DFT results

MgIn5S8 in R-3m, spin-orbit: if heavy by r2SCAN → r2SCAN resistivity of a square wire of width 8 nm at 300 K, including any spin-orbit correction 104.1 μΩ·cm
rubidium potassium indium fluoride Rb2KInF6 in No. 225 by r2SCAN → density 3.84 g cm⁻³, energy relative to competing phases 15 meV/atom, atomization energy per atom 3.98 eV/atom
Os-Al compound OsAl3 in No. 136 by r2SCAN → formation energy per atom -0.46 eV/atom
Ca2CdSe3 in Cc by G0W0 from r2SCAN (with r2SCAN's spin-orbit coupling added) → minimum vertical band gap from one-shot GW with spin-orbit coupling 3.75 eV, theoretical energy of the minimum direct gap above Eg in G₀W₀ with SO coupling 0.01 eV
yttrium indium nitride Y3InN in No. 221 by r2SCAN → spin polarization of the current (negative for minority spin) 0.00 %, smallest principal plasma frequency 3.13 eV, ħω_p (largest principal component) 3.13 eV, ρλ 23.1 10⁻¹⁶ Ω m², ρ0λ along the optimal transport axis 23.1 10⁻¹⁶ Ω m², resistivity times electron mean free path along the axis where the product is largest 23.1 10⁻¹⁶ Ω m²
Ti-W compound Ti3W in No. 225 by r2SCAN → bulk modulus B0 153 GPa
Na2ZnSiO4 in No. 7 by r2SCAN → formation energy per atom -2.35 eV/atom
thallium bismuth telluride TlBi2Te in No. 123, (111) facet by r2SCAN+rVV10 → surface formation energy 0.39 J/m^2